Computed values

r²SCAN+rVV10 predicts that the 180° domain wall on (10-10) in wurtzite Al0.167Ga0.833N (the zigzag inversion boundary IDB*, one random arrangement of 216 sites) has a mean Ga bond length inside a domain of 1.943 Å, a mean Al bond length inside a domain of 1.893 Å, an average bond length of Ga at the domain wall of 1.938 Å and an average bond length of Al at the domain wall of 1.887 Å. DD-PBE0 on HSE06 geometries gives a titanium-for-hafnium substitution adjacent to an oxygen vacancy (Ti_Hf–V_O) in monoclinic hafnium oxide [P2₁/c] (charge +1, spin 1/2, on the O site with 3 Hf at a mean 2.08 Å, about C1 symmetry, nucleus: Hf with 6 O at 2.00 to 2.21 Å, 3.56 Å from the atom with the most spin) (remark: hardly checked against measurements for such a metal; the isotropic part lacks core polarization) a Hf-177 isotropic HFCC of -5.09 MHz and a ¹⁷⁷Hf anisotropic hyperfine parameter b (A∥ = a + 2b) of 0.94 MHz. PBEsol on HSE06 geometries gives an O vacancy (charge 0; 5.1 Å into the amorphous Al2O3 from the interface; nearest its centre are Al at 1.4 Å, Al at 1.7 Å and Al at 1.7 Å) in a stack of a-Al₂O₃ on a-InGaZn₄O₇ (remark: atoms' shifts narrowly missed their lab check; one small model of the interface) an initial-state Al 2p binding energy shift due to the defect, for a single atom 1.4 Å from the defect centre of 0.23 eV, an initial-state Al 2p core-electron binding energy shift (ΔCEBE) induced by the defect on one atom lying 1.7 Å from its centre, the lower in value of 2 classes at that radius of 0.09 eV, a defect-induced initial-state Al 2p binding-energy shift for one atom 1.7 Å from the defect center (higher-valued of 2 site types at that distance) of 0.39 eV, an initial-state O 1s binding energy shift due to the defect, for a single atom 2.2 Å from the defect centre of 0.55 eV, an initial-state O 1s binding energy shift due to the defect, for a single atom 2.4 Å from the defect centre of 0.53 eV and an initial-state O 1s binding energy shift due to the defect, for a single atom 2.5 Å from the defect centre of 0.08 eV. HSE06+rVV10 on r²SCAN+rVV10 geometries gives one Na atom on defect-free freestanding single-layer 1T-PtSe₂ (remark: not checked against measurements) a through-plane migration barrier across the sheet from the landing site of 4.32 eV. r²SCAN+rVV10//rev-vdW-DF2 predicts that Cl–H bond scission in HCl* to give Cl* and H* on Si-terminated tetragonal MoSi₂(112) in the presence of 9.7 preadsorbed N per nm² (1.24 nm² cell) (remark: the same calculation in rev-vdW-DF2 missed its lab check on clean surfaces' barriers; the surface itself rearranges; an adsorbed state may be short-lived; only a state on top of the layer, and a chemisorbed one may have been missed; the layer has a lower arrangement that the search missed; the barrier may be too high, as the path starts above the reactants' lowest state; may include a further rebuilding of the surface) has a barrier height from the adsorbed reactant to the transition state of 0.60 eV. r²SCAN+rVV10 predicts that the reaction thiophene → C4H4S* (with its ring open) on clean molybdenum (110) surface (1.12 nm² cell) (remark: not checked against measurements) has a ΔE_rxn (separated reactants → adsorbed products) of -4.44 eV. RPBE gives cubic GaP (gallium phosphide) [F-43m] (in tension along [100], other stresses relaxed) (remark: the same calculation in r2SCAN missed its lab check) an ideal tensile strength (first maximum of the true stress) of 22.3 GPa. LAK on r²SCAN geometries gives an O atom (bonded to 4 In at 2.14 to 2.30 Å) in In₂O₃ in the amorphous phase (defect-free, quenched sample 3) (remark: such values missed their lab check; a learned potential made the glass) a C_Q(¹⁷O) of -2.28 MHz. rev-vdW-DF2//r²SCAN+rVV10 gives the etch step (*N)2(*NH)SiF + H2O(g) → (*N)2SiF(OH)···*NH2 (H2O adding across the Si-N back bond (to *NH); biaxially strained by +4%) on NH₂/NH-terminated β-Si₃N₄(0001) (6.0 NH₂/nm², 6.0 NH/nm²) (1.62 nm² cell) (remark: r2SCAN+rVV10 missed its lab check on barriers) an activation energy Ea with respect to the adsorbed reactant state of 1.43 eV, an E(TS) − E(separated reactants) of 1.02 eV and an energy barrier for the reverse reaction of 0.56 eV. B2GP-PLYP-D3(BJ)//ωB97X-D3(BJ) predicts that the gas-phase dissociative electron attachment e⁻ + ZnMe(NEt2) → Zn(NEt2) + CH3⁻ (remark: not checked against measurements) has a thermochemical reaction threshold ΔE(0 K) of 3.26 eV. r²SCAN+rVV10 predicts that the reaction Te (adatom) + Si (top layer) → Te (top layer) + Si (adatom) (incorporation of an adatom) on biaxially strained (+1.5%) clean Si(001)-(2×1) (2.44 nm² cell) (remark: includes a change in the dimers' buckling and spins) has an avg. Te-substrate bond distance (adatom) of 2.53 Å and a bond length averaged over the top-layer Te atom's bonds to the host lattice of 2.68 Å. r²SCAN+rVV10 predicts that the nonpolar orthorhombic Pbcn polymorph of Hf₀.₅Zr₀.₅O₂ at an Sb cation fraction of 12.5% and a compensating O-vacancy site fraction of 3.12% (stress-free, one quasi-random Hf14Zr14Sb4O62 cell) (remark: not checked against measurements) has an E − E_Pca2_1 of 62.6 meV per formula unit. RPBE predicts that a Si dangling bond (backed by two Si and one O) near the interface of HfO2/SiO2 on Si(001) (0.5 Å into the Si from interface 4, the lower (001) face of Si against SiO2, total charge 0, reaction: Si-H + H2S → Si-SH + H2) (remark: one path at one site in one model; the products have a lower arrangement; not checked against measurements) has a barrier height for the reverse reaction of 1.07 eV and a ΔE = E_final − E_initial of 0.42 eV. RPA@PBEsol//r²SCAN+rVV10 gives SiH4 adsorbed on bare AlN(10-10) (coverage 1.08 per nm², intact) (remark: not checked against measurements; at best metastable, as a reacted form is lower in r2SCAN+rVV10) an adsorption energy, defined as E(adsorbate/surface) − E(surface) − E(free adsorbate) of -0.39 eV. HSE06 (relaxed in HSE06) + transition-state theory with r²SCAN prefactors predicts that H at an interstitial site in a-InGaZnO₄ (mean over samples) (remark: a learned potential made the glass; the activation energy is too high, to judge by measurements) has a trap-limited defect diffusivity at 100 °C as log10(D in cm²/s), EF at the CBM, trapping in charge state -1 of -19.0, a trap-limited defect diffusivity at 200 °C as log10(D in cm²/s), EF at the CBM, trapping in charge state -1 of -15.2, a trap-limited defect diffusivity at 300 °C as log10(D in cm²/s), EF at the CBM, trapping in charge state -1 of -12.8 and a trap-limited defect diffusivity at 400 °C as log10(D in cm²/s), EF at the CBM, trapping in charge state -1 of -11.1. PBE0-D3(BJ)/SMD//B3LYP-D4 predicts that the aqueous reaction H2O + Ga(OH)2(PH2)(H2O) → PH3 + Ga(OH)3(H2O) (undissociated molecules at 1 mol/L in pure water, no explicit solvent) (remark: checked against only a few measurements) has a change in Gibbs energy on reaction at 25 °C of -9.1 kJ/mol. DFT (PBEsol) gives the band of the rock of SiH2 bonded to two Si (mixed with the wag of H bonded to two Si; motion of the slab's own bonds; one mode per cell) at the reacting site after the step Si2H6(g) → Si2H5* + H* (at the two atoms of one dimer (bare Si and bare Si)) on clean Si(001)-(2×1) surface (2.4 nm² cell) (remark: not checked against measurements; the product may have lower forms; rough, from few k-points) an absolute IR intensity A per cell (E ∥ surface, both directions summed) of 43 km/mol. ωB97M-V//ωB97X-D3(BJ) gives gaseous ZrH3 (name: zirconium trihydride) a Zr 4d weight in the hole orbital created by vertical ionization of 70 %, a Zr 5s weight in the hole orbital created by vertical ionization of 24 %, a proportion of the orbital vacated on vertical ionisation lying outside the occupied shells of the free atoms of 5 % and an RMS radius of the orbital vacated by vertical ionization of 1.5 Å. HSE06 hybrid DFT gives a bromine-for-oxygen substitution (Br_O) in α-alumina [R-3c] (net spin 1 μB at charge +2 and 0 μB at charge +1, in a metastable form at charge +1) (remark: one charge is never the lowest (negative U); such barriers missed their lab check, and real ones can be far lower) a classical barrier for hole capture at charge state +1 (configuration-coordinate diagram) of 0.00 eV and a Marcus activation energy for hole capture by the defect in charge state +1 of 0.01 eV. B2GP-PLYP-D3(BJ)//ωB97X-D3(BJ) gives the gas-phase dissociative electron attachment e⁻ + AlMeBr2 → AlMeBr⁻ + Br (remark: not checked against measurements) a thermochemical reaction threshold ΔE(0 K) of 2.78 eV. scalar-relativistic Hartree-Fock predicts that an isolated pair of neutral V and Ge atoms (lowest electronic state found, relative to the separate atoms) (remark: not checked against measurements) has an interaction energy ΔE_int at 1.2 Å of 45.11 eV, an interaction energy ΔE_int at 1.3 Å of 30.08 eV, an interaction energy ΔE_int at 1.4 Å of 19.91 eV, an interaction energy ΔE_int at 1.5 Å of 13.28 eV, an interaction energy ΔE_int at 1.6 Å of 8.895 eV and an interaction energy ΔE_int at 1.8 Å of 3.932 eV. r2SCAN meta-GGA gives H_i defect in amorphous Ga-Zn oxide, cation ratio Ga:Zn = 1:2 (charge -1, with H bonded to Zn at 1.61 Å, Zn at 1.62 Å, and 2.69 Å from the nearest O) (remark: a learned potential made the glass; this method's wavenumbers just missed their lab check) a highest harmonic wavenumber of H of 1838 cm⁻¹ and a Bader net charge on hydrogen of -0.40 e. DFT (PBEsol) predicts that interstitial C at the asymmetric 61.9° grain boundary (1 -5 5)/(-7 -1 1) (Σ17) in fluorite CoSi2 (site ranked 76 of 107 from the most stable by a learned potential, 0.99 solute atoms per nm²) (remark: not checked against measurements; may depend on the cell's size) has a solute segregation energy with respect to its preferred site in bulk CoSi₂ (negative = favourable) of 0.79 eV. r2SCAN meta-GGA gives Sr/Sn co-substituted wurtzite AlN with cation-site fractions of 8.33% Sr and 8.33% Sn (stress-free, one quasi-random Al40Sr4Sn4N48 cell) (remark: not checked against measurements) a lattice constant a of 3.210 Å and a lattice constant c of 5.139 Å.